Simulation summary

crystal & space group & case & functional & result \\
\hline
MgZn3O4 & P3m1 & -3% biaxial strain in the (0001) plane & r²SCAN & conduction-band effective mass 0.25 mₑ \\
cubic WO$_3$ & - & biaxially strained by +1.6% in the (110) plane & LDA & strain energy E$_s$ 9.401 meV per atom; mean in-plane stress σ$_∥$ (positive = tensile) 7.098 GPa \\
PbSiGe$_2$ & P3m1, #156 & - & PBE & cell length a 4.222 Å; c 21.19 Å; density 5.795 g/cm³; mean NN distance 2.553 Å \\
scandium bismuth aluminum oxide (ScBi$_2$AlO$_6$) & R3, #146 & biaxially strained by +3% in the (0001) plane & SCAN & calculated minimum direct energy gap 3.300 eV \\